Computed values

Calculations on gaseous Mo(O)H (name: hydridooxomolybdenum) with CCSD(T)//ωB97X-D3(BJ) (remark: not checked against measurements; a ground state's spin is unsure) yield an adiabatic EA of 1.19 eV and an anion vertical electron detachment energy (VEDE) of 1.22 eV.
Calculations on gaseous AlMe2(OiPr) (name: isopropoxodimethylaluminium (DMAI)) with PBE0-D3(BJ)//ωB97X-D3(BJ) (remark: not checked against measurements; the ion is at best metastable) yield an adiabatic EA of 0.02 eV and an anion vertical electron detachment energy (VEDE) of 0.81 eV.
Calculations on gaseous SiI(OMe)3 (name: iodotrimethoxysilane) with r2SCAN-D4//ωB97X-D3(BJ) (remark: not checked against measurements; the ion is at best metastable) yield an adiabatic EA of 0.11 eV and an anion vertical electron detachment energy (VEDE) of 2.09 eV.
With PBE0-D3(BJ)//ωB97X-D3(BJ), we obtain for gaseous SbClBr (name: bromochloroantimony) (remark: not checked against measurements; a ground state's spin is unsure) an adiabatic EA of 1.90 eV and an anion vertical electron detachment energy (VEDE) of 3.45 eV.
With r2SCAN-D4//ωB97X-D3(BJ), we obtain for gaseous SiF3(NH2) (name: aminotrifluorosilane) (remark: not checked against measurements; the ion is at best metastable; a dipole-bound anion wouldn't show in this basis) an adiabatic EA of -0.65 eV.
Calculations on gaseous (SiF3)2O (name: hexafluorodisiloxane) with CCSD(T)//ωB97X-D3(BJ) (remark: the ion is at best metastable) yield an adiabatic EA of -0.17 eV.
With ωB97M-V//ωB97X-D3(BJ), we obtain for gaseous AlH (name: aluminium monohydride) (remark: not checked against measurements; more diffuse functions might bind the anion more) an adiabatic EA of 0.05 eV and an anion vertical electron detachment energy (VEDE) of 0.04 eV.
Calculations on gaseous SiF2Cl (name: chlorodifluorosilyl radical) with PBE0-D3(BJ)//ωB97X-D3(BJ) (remark: this method's mean absolute error is over its lab check's limit) yield an adiabatic EA of 2.52 eV.
Calculations on gaseous CHCl2Br (name: bromodichloromethane) with CCSD(T)//ωB97X-D3(BJ) (remark: not checked against measurements) yield an EA (adiabatic, anion made up of loosely associated fragments) of 1.28 eV and a vertical detachment energy of the anion (weakly bound fragments) of 3.82 eV.
Calculations on gaseous Si(CH2Ph)F3 (name: (benzyl)trifluorosilane) with B2GP-PLYP-D3(BJ)//ωB97X-D3(BJ) (remark: the ion is at best metastable) yield an adiabatic EA of -0.66 eV.
Calculations on gaseous nBuSH (name: 1-butanethiol) with CCSD(T)//ωB97X-D3(BJ) (remark: not checked against measurements; the ion is at best metastable) yield an EA (adiabatic, anion made up of loosely associated fragments) of -0.59 eV and a vertical detachment energy of the anion (weakly bound fragments) of 2.50 eV.
With CCSD(T)//ωB97X-D3(BJ), we obtain for gaseous BOF (name: fluorooxoboron) (remark: not checked against measurements; the ion is at best metastable) an adiabatic EA of -0.12 eV and an anion vertical electron detachment energy (VEDE) of 1.07 eV.